r2SCAN predicts that LaAuAl4Si2 (R-3m) has a D(EF) of 0.22 per eV per atom.
HSE06 predicts that Ba2BiAlO6 (Fm-3m) has a computed band gap of 1.19 eV.
r2SCAN predicts that Ca2Au4SnGe3 (P-4m2) has a DOS at EF with SOC of 0.34 per eV per atom.
r2SCAN + spin-orbit coupling gives BiGaIr2S6 (P2_1/m) a SOC-induced valence-band spin splitting of 0.00 meV, a spin-splitting coefficient αVB of 0.00 eV Å, a spin-splitting energy ΔE (CB) of 0.00 meV and a CB spin-splitting coefficient α of 0.00 eV Å.
HSE06 gives LaNdH2I4 (P-6m2) (remark: 4f levels left out) a computed Eg (direct) of 3.85 eV, a computed Eg^SOC of 3.63 eV and a computed minimum direct band gap with spin-orbit coupling of 3.72 eV.
r2SCAN predicts that MoRuRhPt (Pmmm) has a dNN(Mo–Ru) of 2.69 Å and a dNN(Rh–Pt) of 2.69 Å.
r2SCAN+rVV10 predicts that RbHoTe2 (R-3m) has a formation enthalpy of -1.64 eV per atom.
r2SCAN predicts that YB12H12 (C2/c) has a dNN(B–H) of 1.19 Å and a dNN(Y–H) of 2.26 Å.